* NbCo6Ni5 (space group Cmmm): SevenNet-l3i5 (machine-learned potential) energy of formation 0.02 eV/atom
* ZnSnO3 (space group R32, rhombohedral): PBEsol+D3(BJ) energy of formation -1.65 eV/atom
* Ta3NbC4 (space group Fmm2, orthorhombic): HSE energy of formation -0.25 eV/atom
* CH3BrClF (space group Pnma): LDA (remark: doubtful: it includes the strain energy of another functional's geometry) energy of formation -0.51 eV/atom
* UPtGa (space group P-62m, hexagonal): GAM (remark: doubtful) energy of formation -0.80 eV/atom
* VTi2C2 (space group P63/mmc): GGA-PBEsol energy of formation -0.64 eV/atom
* W3VSi8 (space group Cmmm, orthorhombic): r²SCAN energy of formation -0.33 eV/atom
* CaNiSb2 (space group P4/nmm, tetragonal): SevenNet-0 (machine-learned potential) energy of formation -0.55 eV/atom
* Co2Pt5Ni3Si5 (space group R3m, rhombohedral): r2SCAN+rVV10 (remark: doubtful: it includes the strain energy of another functional's geometry) energy of formation -0.15 eV/atom
* Cd3AlGa2Bi3Te3 (space group Cc, monoclinic): LDA (remark: doubtful: it includes the strain energy of another functional's geometry) energy of formation -0.16 eV/atom
* Mg3ZnIn2P2N8 (space group P1, triclinic): GGA-PBEsol energy of formation -0.68 eV/atom
* ZrTi5Ga2O2 (space group Amm2, orthorhombic): LAK (remark: doubtful: it includes the strain energy of another functional's geometry) energy of formation -1.38 eV/atom
* CoTi2Se4 (space group C2/m, monoclinic): BEEF-vdW (remark: doubtful) energy of formation -0.87 eV/atom
* stannite-type Cu2ZnGeS4: GGA-PBEsol energy of formation -0.49 eV/atom
* Ba2CaSb2 (space group P-3m1): r²SCAN energy of formation -1.17 eV/atom
* Be3Zn3SeTe5 (space group P3m1, trigonal): LDA (remark: doubtful: it includes the strain energy of another functional's geometry) energy of formation -0.40 eV/atom